First-principles data

formula	space group	case	method	remark	result
tetragonal Ru₂GaV	#123	-	SevenNet-l3i5 (machine-learned potential)	without LO-TO splitting	ω_max(Γ) 226 cm⁻¹
Sn4TiS4Se6	P3m1	at 1 GPa	LDA	-	computed electronic band gap 0.0 eV
orthorhombic MoV	#65	-	RPA@r²SCAN	-	formation enthalpy -0.1 eV atom⁻¹
rhombohedral BiFe₂NaO₆	#146	-	revTPSS	-	average DOS within approximately ±0.4 eV of the Fermi level 0.312 states/eV per atom; DOS spin polarization near E_F -17.00 %; max. atomic spin moment m_s 3.287 μ_B
Rh2In2Sn	P-3m1	-	r²SCAN	-	mean atomic volume 19 Å³ per atom
tetragonal Al₃Fe₄Si	#123	-	PET-OMat-S (machine-learned potential)	-	wavenumber of the lowest-lying optical phonon at the Brillouin zone centre (negative if imaginary) 128.5 cm⁻¹
tetragonal PtRh₂Cu	#119	-	PBEsol	without LO-TO splitting	ω_max(Γ) 247 cm⁻¹
orthorhombic PdSb₂	#58	-1.2% uniaxial strain along [010]	r²SCAN	without LO-TO splitting	ω_max(Γ) 206 cm⁻¹